Calculated properties

TASK run on C_i near the SiO2/4H-SiC(1-100) interface, in a-SiO2, 1.1 Å from interface 1, nearest neighbours 1 C + 1 O (q = +2) and 1 O + 2 Si (q = -2) (remark: one site in one model; shallow levels aren't counted; includes a wider rearrangement of the stack; its rebonding leaves an atom further out short of a bond; the defect moves or rebonds away from this site; its depth differs with its charge) finished: q(E_F = E_VBM), 4H-SiC = 1 e